First-principles data

1. rhombohedral cesium germanium tribromide (R3m, rhombohedral), positive charge carriers (holes): r2SCAN + spin-orbit coupling Seebeck coefficient at 900 K and a carrier concentration of 1e+18 cm⁻³ 398 uV/K, Seebeck coefficient at 900 K and a carrier concentration of 1e+19 cm⁻³ 212 uV/K, Seebeck coefficient at 900 K and a carrier concentration of 1e+20 cm⁻³ 86 uV/K
2. strontium pyroborate (P2$_{1}$/c, monoclinic), at 300 K: r²SCAN median MFP of heat-carrying phonons 27 nm, median group velocity v$_{g}$ of the heat carriers 2.8 km/s, median τ$_{ph}$ (heat carriers) 8.1 ps